* Ni$_3$PtN in Pm$\bar{3}$m, (111) surface: r²SCAN adsorption energy of intact H$_2$O (r²SCAN) -0.60 eV
* Zr$_5$MoN$_6$ in C2/m, (10$\bar{1}$) surface: r²SCAN adsorption energy of intact H$_2$O (r²SCAN) -0.84 eV
* Rh4GeB in Pnma, (001) surface: r²SCAN adsorption energy of intact H$_2$O (r²SCAN) -0.63 eV
* Nb$_2$ReRuAu$_2$ in Pmma, (100) surface: r²SCAN adsorption energy of intact H$_2$O (r²SCAN) -0.93 eV
* CaNi$_7$Pt$_{56}$ in Fm$\bar{3}$m, (111) surface: r²SCAN adsorption energy of intact H$_2$O (r²SCAN) -0.90 eV
* Nb$_2$AuC in P$\bar{3}$m1, (0001) surface: r²SCAN adsorption energy of intact H$_2$O (r²SCAN) -0.28 eV
* ordered TiSe$_{1.5}$S$_{0.5}$ in R$\bar{3}$m, (01$\bar{1}$2) surface: r²SCAN adsorption energy of intact H$_2$O (r²SCAN) -0.75 eV
* LaBi$_{26}$MnSe$_{18}$S$_3$ in R3, (0001) surface: r²SCAN adsorption energy of intact H$_2$O (r²SCAN) -0.63 eV
* LiMgMnIn$_{14}$As$_{16}$ in C2, (011) surface: r²SCAN adsorption energy of intact H$_2$O (r²SCAN) -1.01 eV
* ScGe$_2$VSe$_6$ in Fdd2, (111) surface: r²SCAN adsorption energy of intact H$_2$O (r²SCAN) -1.05 eV
* Nb$_3$ReAu$_2$ in P2/m, (001) surface: r²SCAN adsorption energy of intact H$_2$O (r²SCAN) -0.26 eV
* Ni$_5$PtN$_2$ in Cmmm, (010) surface: r²SCAN adsorption energy of intact H$_2$O (r²SCAN) -0.40 eV
* MgRh3Ge2 in Pnma, (001) surface: r²SCAN adsorption energy of intact H$_2$O (r²SCAN) -0.76 eV
* Ti$_7$MoN$_8$ in Fm$\bar{3}$m, (100) surface: r²SCAN adsorption energy of intact H$_2$O (r²SCAN) -0.73 eV
* TlSbO2 in C2/c, (010) surface: r²SCAN adsorption energy of intact H$_2$O (r²SCAN) -0.17 eV
* Al2BiSb in R3m, (11-20) surface: r²SCAN adsorption energy of intact H$_2$O (r²SCAN) -1.01 eV
* Hf$_{11}$Au$_6$N$_6$ in Pmmn, (001) surface: r²SCAN adsorption energy of intact H$_2$O (r²SCAN) -0.38 eV
* SnTe3 in P4/mmm, (001) surface: r²SCAN adsorption energy of intact H$_2$O (r²SCAN) -0.29 eV
* Ca$_3$Ni$_2$Ge$_2$Se$_3$ in I4/mmm, (001) surface: r²SCAN adsorption energy of intact H$_2$O (r²SCAN) -0.16 eV
* Tc$_2$P in Pnma, (101) surface: r²SCAN adsorption energy of intact H$_2$O (r²SCAN) -0.68 eV